DFT results

orthorhombic tantalum(V) nitride, B substituting for N, Wyckoff 4c, CN = 4 (Ta), d_avg = 2.14 Å | r²SCAN | distance from the B atom to its nearest neighbour, N (charge +6) 1.48 Å | displacement of the B atom from the lattice site (charge +6) 3.21 Å | distance from the B atom to its nearest neighbour, N (charge +5) 1.47 Å | displacement of the B atom from the lattice site (charge +5) 3.21 Å | distance from the B atom to its nearest neighbour, N (charge +2) 1.44 Å | displacement of the B atom from the lattice site (charge +2) 2.29 Å
ordered In0.125Al0.875N (Cm, monoclinic), B interstitial, ordered alloy | r²SCAN (remark: this charge state isn't settled) | distance from the B atom to its nearest neighbour, N (charge -1) 1.41 Å
alpha-silicon nitride (P31c, trigonal), B substituting for Si, Wyckoff 6c, CN = 4 (N), d_avg = 1.73 Å | r²SCAN (remark: this charge state isn't settled) | distance from the B atom to its nearest neighbour, N (charge +1) 1.59 Å | displacement of the B atom from the lattice site (charge +1) 0.04 Å